{"formula": "amorphous InGaZnO4 of low density (5.24 g/cm³)", "case": "O atom (bonded to 2 Ga and 1 Zn; 3.67 Å from the defect) at interstitial H (charge +1; as a hydroxyl; nearest metals In at 2.6 Å, Zn at 2.6 Å, Ga at 2.7 Å, In at 2.8 Å and Zn at 2.8 Å)", "xc": "HSE06 on r2SCAN geometries", "remark": "such values missed their lab check; a learned potential made the glass", "NQCC C_Q for ¹⁷O [MHz]": -2.65}